Simulation summary

With r2SCAN+rVV10, we obtain for Bi3SbTe6 (20-3) (No. 11) (remark: may be polar) a surface energy of 0.3 J/m². With r²SCAN, we obtain for Ti3AuN (210) (No. 221) a surface energy of 2.4 J/m². With r²SCAN, we obtain for LaCo8Si5 (110) (No. 140) a surface energy of 2.1 J/m². With r²SCAN, we obtain for the (01-15) surface of Sr3V2O8 (R-3m) a surface energy of 0.8 J/m². With r²SCAN, we obtain for HfTiZnN (150) (No. 63) a surface energy of 1.8 J/m². Calculations on the (102) face of GaBi (gallium bismuthide) (No. 129) with r2SCAN+rVV10 yield a surface energy of 0.4 J/m². Calculations on Sc4TeS2 (131) (No. 63) with r2SCAN+rVV10 yield a surface energy of 1.0 J/m². Calculations on the (10-17) surface of Ce2NiRh3 (R-3m) with r²SCAN yield a surface energy of 1.6 J/m². Calculations on SnGeO4 (100) (No. 65) with r²SCAN yield a surface energy of 1.3 J/m². Calculations on InSbSe (100) (No. 12) with r2SCAN+rVV10 yield a surface energy of 0.2 J/m². Calculations on L12-ordered Fe3Pt (111) with r²SCAN yield a surface energy of 2.1 J/m². With r²SCAN, we obtain for ZrTi3 (30-31) (No. 194) a surface energy of 2.0 J/m². Calculations on Nb36MnSi23 (101) (No. 25) with r²SCAN yield a surface energy of 2.4 J/m². Calculations on Ag2HgSiSe3S (100) (No. 1) with r²SCAN yield a surface energy of 0.3 J/m². With r²SCAN, we obtain for Ni2Pd (031) (No. 71) a surface energy of 1.7 J/m². With r²SCAN, we obtain for the (010) surface of GdMg2Co (Cmcm) a surface energy of 0.9 J/m². Calculations on Rb2Sn2O3 (0001) (No. 166) with r2SCAN+rVV10 (remark: may be polar) yield a surface energy of 0.6 J/m². Calculations on the (201) surface of Sr2HfS4 (Pbam) with r²SCAN yield a surface energy of 0.4 J/m². With r²SCAN, we obtain for Sc4SeS2 (10-17) (No. 166) a surface energy of 0.7 J/m². Calculations on beta-tetraphosphorus pentasulfide (011) with r2SCAN+rVV10 yield a surface energy of 0.2 J/m². With r²SCAN, we obtain for SrSc17B36 (01-12) (No. 166) a surface energy of 2.1 J/m². With r²SCAN, we obtain for Dy2AuZn16 (11-20) (No. 160) a surface energy of 1.3 J/m². With r2SCAN+rVV10, we obtain for the (120) face of RbVO3 (rubidium metavanadate) (No. 57) a surface energy of 0.4 J/m². Calculations on Cs6K7 (10-13) (No. 194) with r2SCAN+rVV10 yield a surface energy of 0.1 J/m².